Calculations on titanium dioxide (10-11) [P6_222, hexagonal] (3.9 Å film) with PBEsol yield an E_vac − E_CBM of 4.8 eV. As measured, TiO2 (phase not stated) has an electron affinity of 4.2 eV (approximate, solar cell photoanode).
With HSE06@PBE, we obtain for a neutral Al-on-In antisite in InGa2AlP4 [P-4m2] (32-atom cell) a computed max. energy gap near EF of 2.211 eV and a computed energy separation between the highest filled and lowest empty states of 2.211 eV.
Calculations on a (10-10)-oriented surface of tin germanide SnGe [P6_3mc, hexagonal] (11.2 Å film, hydrogen-capped) with PET-OMat-S (machine-learned potential) yield a γ (relative to bulk and molecular H2) of 0.308 J m-2.
With PBE, we obtain for the indium aluminum phosphide InAl2P3 [Imm2, orthorhombic] a ΔEf of -0.5 eV/atom.
Calculations on a neutral selenium self-interstitial in copper vanadium selenide [P-43m, cubic] (32-atom cell) with PBEsol yield a computed max. energy gap near EF of 0.495 eV and a computed energy separation between the highest filled and lowest empty states of 0.495 eV.
Calculations on Al2NP [P3m1, trigonal] with PBE yield a softest optical mode frequency at q = 0 (negative if unstable) of 147.5 1/cm.
Calculations on a neutral titanium vacancy in titanium rhenium silicide TiReSi [P-62m, hexagonal] (27-atom cell, from the pure elements) with AM05 (remark: doubtful: it includes the strain energy of another functional's geometry) yield a formation enthalpy of 5.0 eV.
With r2SCAN, we obtain for tantalum nitride (10-10) [P-62m, hexagonal] (6.0 Å film) a work function Φ of 3.6 eV. Measurements on TaN (phase not stated) find a work function of 4.3 eV (film, approximate, gate metal).